| Crystal | Space group | System | Theory | Remark | Result |
|---|---|---|---|---|---|
| intermetallic TbIrGa3 | Pm-3m | (110) face | the study of adsorption in HSE06+D4 (starting from r²SCAN's structures) | on one of two sides that nearly tie | adsorption energy of H by HSE06+D4 -0.62 eV; adsorption energy of H less that of S by HSE06+D4 1.86 eV |
| NaCuTiS3 | Pnma | - | r²SCAN+rVV10 | - | density 3.55 g/cm³; energy above competing phases -29 meV/atom; cohesive energy 4.49 eV/atom |
| intermetallic NbNiAl | Amm2 | (013) face | r²SCAN | - | surface energy 2.5 J/m2 |
| intermetallic Fe2Al3 | I4/mmm | (001) face | RPBE | - | adsorption energy of H by RPBE 0.02 eV |
| Hg2 I1 Na1 O2 | P6_222 | - | r²SCAN | - | net magnetic moment 0.0 μB/atom |
| B2 Ga1 O6 Sb1 | C2 | (10-1) face | r²SCAN | - | surface energy 0.8 J/m2 |
| yttrium bismuth scandium oxide (YBi17Sc6O36) | P1 | - | r²SCANh | - | volume 16 Å³/atom |
| Sr3Au2 | R-3 | - | r²SCAN+rVV10 | - | calculated band gap 0.0 eV |
| TiNbSbO6 | P-1 | - | r²SCANh | - | formation energy -2.6 eV/atom |
| intermetallic Lu5Pb3 | P6_3/mcm | (11-22) face | r²SCAN | - | surface energy 1.1 J/m2 |
| Sb10 Se3 | R-3m | - | r²SCAN+D4 | - | bulk modulus 36 GPa |
| nickel silicide (Ni4Si) | I4/m | - | r²SCAN | - | volume 10 Å³/atom |
| copper titanium tungsten oxide (Cu8Ti15WO40) | P1 | - | r²SCAN | - | density 4.98 g/cm³; energy above competing phases 71 meV/atom; cohesive energy 6.07 eV/atom; states at Fermi level 0.21 per eV per atom |
| Sr2FeAlO6 | P4/mmm | neutral Al vacancy, Al-rich | r²SCAN | - | formation energy 11.1 eV |
| tantalum telluride (Ta2Te) | P4/nmm | (001) face | r²SCAN+rVV10 | - | surface energy 0.3 J/m2 |
| intermetallic Na2Pt3Ga | R-3m | neutral Pt vacancy (V_Pt), Pt-rich limit | r²SCAN | - | formation energy 1.6 eV |